Task: estimate the r2SCAN result for Ni5SrSb3 (Cmcm, No. 63).
Answer: density 7.75 g/cm³, energy above competing phases 7 meV/atom, cohesive energy 4.00 eV/atom and states at Fermi level 0.51 per eV per atom

Q: What does r2SCAN give for GdRuGa3 (Pm-3m)?
A: The largest atomic moment is 7.08 μB, the size of the spin polarisation at Fermi level is 5 % and the lead of parallel spins over the best other order is -11 meV per magnetic atom.

Task: estimate the r2SCAN result for Os5Ru2B4 (R-3m, No. 166).
Answer: shear modulus 224 GPa and Young's modulus 559 GPa

Q: What does r2SCAN give for BaTeSe (Ima2, No. 46)?
A: The net moment is 0.00 μB/atom.